Calculated properties

AbbA CbA stacking of HfSSe (Se-Hf-S, bottom to top) on GaSe, sites labeled bottom to top, uppercase for anions and lowercase for cations, strained to the same lattice parameter by HSE06-D3(BJ) on r2SCAN+rVV10 geometries (remark: not checked against measurements; sensitive to the layer spacing, which this method didn't relax) -> energy with respect to the AbbA BaC stacking configuration -20.29 meV per unit cell
bilayer of ZrSSe (S-Zr-Se from the bottom) on GaSe with its upper layer shifted 5/6 of the cell's long diagonal from AbbA AcB stacking, labels start at the bottom plane, anions in upper case, common lattice imposed by strain, AbbA BaC falls at 1/3 by r2SCAN+rVV10 (remark: not checked against measurements) -> energy with respect to the AbbA BaC stacking configuration 34.42 meV per unit cell, perpendicular distance between facing atomic planes of neighbouring layers 3.481 Å, change in electrostatic potential from the bottom vacuum to the top vacuum -165.8 mV